{"formula": "Na2BaPuCl8", "sg": "P2/m", "xc": "r2SCAN+rVV10", "magnetic moment [μB/atom]": 0.33}
{"formula": "Cu6Ge", "sg": "R-3m, #166", "xc": "r2SCAN meta-GGA", "theoretical band gap [eV]": 0.00}
{"formula": "CaCu2In", "sg": "Pnma", "xc": "r2SCAN meta-GGA", "unscreened plasma energy of free electrons [eV]": 3.64, "least unscreened plasma energy over polarisations [eV]": 3.24, "lowest plasmon [eV]": 11.22, "plasmonic quality −ε1/ε2 at 633 nm": 0.62, "sunlight absorbed by an opaque piece [%]": 34, "daylight through a 10 nm film [%]": 27}
{"formula": "SmTbO2Se", "sg": "P3m1, #156", "xc": "r2SCAN meta-GGA", "nearest neighbours (Tb–O) [Å]": 2.28, "nearest neighbours (Sm–O) [Å]": 2.33, "nearest neighbours (Tb–Se) [Å]": 2.99}